{"formula": "Ta3Ge2Si4", "sg": "C222", "case": "(001) surface plane, 6.7 Å film", "xc": "PBE", "work function [eV]": 4.24}
{"formula": "TiAl4", "case": "film, in (001) orientation,, about 10 Å thick ({310} on the underlying cubic axes), with Pt for the outermost Al", "xc": "PBE+rVV10L", "work function [eV]": 4.80}
{"formula": "molybdenum disilicide", "case": "film, in (001) orientation,, about 8 Å thick, with Ge for the outermost Si", "xc": "rev-vdW-DF2", "work function [eV]": 4.77}
{"formula": "ZrNiAl", "sg": "P-62m", "case": "(10-10) surface plane, 11.9 Å film", "xc": "LDA", "work function [eV]": 3.49}
{"formula": "Au3AgIn", "sg": "P3m1", "case": "(11-20) surface plane, 6.9 Å film", "xc": "LDA", "work function [eV]": 4.91}
{"formula": "L10 NiPd", "case": "(110) surface plane, 3.8 Å film", "xc": "PBE", "work function [eV]": 4.78}
{"formula": "β-diantimony tetroxide", "case": "(001) surface plane, 9.1 Å film", "xc": "PBEsol+D3(BJ)", "work function [eV]": 6.29}
{"formula": "TaSn3Se8", "case": "point defect Sb_{Sn} (site 1 of 2) in a sheet, 1 in 6", "xc": "r2SCAN", "work function [eV]": 5.59}
{"formula": "palladium", "case": "(001) surface plane, 7.8 Å film", "experimental value": "Pd (Fm-3m): work function 5.12 eV (given as chemical potential of solid metal)", "xc": "r2SCAN+SOC", "work function [eV]": 5.06}
{"formula": "barium disilicide", "sg": "P6/mmm", "case": "(11-20) surface plane, 8.1 Å film", "xc": "LDA", "work function [eV]": 3.42}
{"formula": "TiTaNbC3", "sg": "I4mm", "case": "(110) surface plane, 4.4 Å film", "xc": "PBE", "work function [eV]": 3.42}
{"formula": "Ir2Pd", "sg": "I4/mmm", "case": "(100) surface plane, 4.1 Å film", "xc": "PBE", "work function [eV]": 4.90}
{"formula": "CsMn2P2", "sg": "I4/mmm", "case": "(101) surface plane, 3.6 Å film", "xc": "LDA", "work function [eV]": 4.00}
{"formula": "CoNiSi4", "sg": "P4/mmm", "case": "(101) surface plane, 6.2 Å film", "xc": "revPBE", "work function [eV]": 4.86}
{"formula": "B2CTe", "sg": "P3m1", "case": "ultrathin sheet, 1 layer", "xc": "rev-vdW-DF2", "remark": "doubtful", "work function [eV]": 3.21}
{"formula": "HfTi2N3", "sg": "I4/mmm", "case": "(110) surface plane, 8.7 Å film", "xc": "r2SCAN", "work function [eV]": 2.31}